At the DFT-r2SCAN level, Sc2Cu2Al (space group P4/mbm) shows a C11 of 154 GPa, a C12 of 65.2 GPa, a C13 of 85.0 GPa, a C33 of 113 GPa, a C44 of 64.8 GPa and a C66 of 46.6 GPa.
According to DFT-r2SCAN, Sr2Ag4Zn3Ga (space group P-4m2) has an Im ε_inter at ħω = 3 eV of 3.3 and an Im ε_inter at ħω = 5 eV of 3.6.
According to DFT-r2SCAN, PdZnAl3 (space group Cmce) has a ⟨q_Bader⟩(Pd) of -3.33 e, a ⟨q_Bader⟩(Zn) of -0.19 e and a ⟨q_Bader⟩(Al) of 1.17 e.
At the r²SCAN+U level, BiMn2InO6 (space group R3) shows an enthalpy of formation of -1.78 eV/atom.
According to r²SCAN+rVV10, K2Nb3Br9 (space group C2/m) has a calculated direct gap E_g^dir of 1.14 eV.
At the DFT-r2SCAN level, Sr2HgOsO6 (space group R3) shows a convex hull distance ΔE_hull of 91 meV per atom, a cohesive energy per atom of 4.74 eV/atom, a density ρ of 6.67 g/cc and a formation energy per atom including spin-orbit coupling of -1.819 eV/atom.
According to r²SCAN+U, Ba2NiFe10Sn2O22 (space group P-3m1) has a magnitude of the Ni spin magnetic moment with spin-orbit coupling of 1.63 Bohr magnetons and a total spin magnetic moment with spin-orbit coupling of 11.99 μB per formula unit.
According to DFT-r2SCAN, LuOsB4 (space group Pbam) has a Re(ε) at 633 nm of 9.0 and an imaginary permittivity ε″ at 633 nm of 12.